Calculated properties

crystal & symmetry & system & theory & result \\
\hline
Ga6AlAsSb6 & Imm2 & - & HSE06 & computed largest eigenvalue gap in the neighborhood of the Fermi level 0.940 eV; computed E$_{gap}$ (HOMO-LUMO) 0.940 eV \\
Sr3Ni4Cu4 & I-42m & Cd substituting for Cu, 1 in 12 & PBEsol & substitution energy -0.33 eV \\
AgFeO2 & - & (001) film, about 10 Å thick (on the ordered crystal's own axes), with Na for the outermost Ag & optPBE-vdW & magnetic moment per atom 0.50 μB/atom \\
In$_{5}$Al$_{3}$P$_{3}$As$_{5}$ & No. 6 & - & HSE06 & computed largest eigenvalue gap in the neighborhood of the Fermi level 1.518 eV; computed E$_{gap}$ (HOMO-LUMO) 1.518 eV \\